Formula & Space group & System & Functional & Remark & Result & measured \\
\hline
orthorhombic CaMn$_{2}$O$_{3}$ & Immm & - & HSE06 & - & largest spin moment on one atom 4.575 μB & - \\
monoclinic VSn$_{3}$S$_{5}$Se$_{3}$ & Cm & - & r2SCAN & - & largest spin moment on one atom 1.199 μB & - \\
H2CoO2 & P-3m1 & - & HSE06 & - & largest spin moment on one atom 2.744 μB & - \\
monoclinic manganese(II) iodide & C2/m & on the lattice of MnAt2 & optB86b-vdW & - & largest spin moment on one atom 4.329 μB & unstrained MnI2 (CdI2 type, P-3m1): ordered moment = 4.6 μB (for Mn, helimagnetic phase) \\
monoclinic Rb$_{2}$PuO$_{2}$Cl$_{4}$ & C2/m & +1.6% biaxial strain in the (001) plane & PBEsol & - & largest spin moment on one atom 1.629 μB; energy relative to the unstrained cell 0.969 meV/atom; mean in-plane stress, positive in tension 0.357 GPa & - \\
monoclinic MgBeMn$_{2}$Te$_{4}$ & Cm & +3% uniaxial strain along [010] & r²SCAN50 & - & largest spin moment on one atom 4.660 μB & - \\
tetragonal LaCrCl$_{2}$F$_{4}$ & I4/mmm & spins ferromagnetic & r²SCAN-L & - & largest spin moment on one atom 2.773 μB & - \\
triclinic CrPtF$_{6}$ & P$\bar{1}$ & - & HSE06 & - & largest spin moment on one atom 2.516 μB & - \\
hexagonal manganese carbodiimide & P$\bar{6}$m2 & - & HSEsol & - & largest spin moment on one atom 4.496 μB & - \\
triclinic CuTaVO$_{6}$ & P$\bar{1}$ & P-1 order with 33% unlike pairs & r2SCAN & not the ground state & largest spin moment on one atom 0.663 μB; energy relative to the P1 order -11.07 meV/atom & - \\
trigonal CrGaF$_{6}$ & P$\bar{3}$ & - & PBEsol & - & largest spin moment on one atom 2.722 μB; energy relative to the R-3 order -2.945 meV/atom & - \\
Cr2FeGaN & P4/mmm & +2.4% biaxial strain in the (001) plane & HSE06 & - & largest spin moment on one atom 2.571 μB & - \\
rhombohedral MgNiC$_{2}$O$_{6}$ & R$\bar{3}$ & - & HSE06 & - & largest spin moment on one atom 1.751 μB & - \\
MnMoAs2 & Pmn21 & spins up-down-up-down & LDA & - & largest spin moment on one atom 1.854 μB; energy relative to the parallel start 126.9 meV per Mn atom & - \\
tetragonal potassium oxopentachloromolybdate(V) & I4mm & - & WC & - & largest spin moment on one atom 0.822 μB & - \\
Cu2CoPbSe4 & I-42m & - & HSEsol & - & largest spin moment on one atom 2.430 μB & - \\
trigonal cesium hexafluoromanganate(IV) & P$\bar{3}$m1 & +2% biaxial strain in the (0001) plane & HSE06 & - & largest spin moment on one atom 2.889 μB & - \\
trigonal KCuMnCl$_{6}$ & P312 & - & r2SCAN & - & largest spin moment on one atom 3.948 μB & - \\
CrBiS4 & - & sheet & HSE06 & - & largest spin moment on one atom 2.924 μB & - \\
hexagonal plutonium triiodide & P6$_{3}$/m & - & SCAN+rVV10 & - & largest spin moment on one atom 5.279 μB & - \\
cubic BaNi$_{4}$InO$_{7}$ & F$\bar{4}$3m & spins up-up-down-down & LDA & - & largest spin moment on one atom 1.005 μB & - \\
rhombohedral MgV$_{2}$ZrO$_{6}$ & R3 & spins alternating (10-10) planes & r2SCAN & - & largest spin moment on one atom 1.793 μB; energy relative to the ferromagnetic start -3.71 meV per V atom & - \\
cubic FeCoAl$_{4}$O$_{8}$ & F$\bar{4}$3m & - & HSE06 & not the ground state & largest spin moment on one atom 3.629 μB & - \\
monoclinic BaVI$_{4}$ & P2/m & spins up-up-down & WC & - & largest spin moment on one atom 2.598 μB; energy relative to the parallel start -0.907 meV per V atom & - \\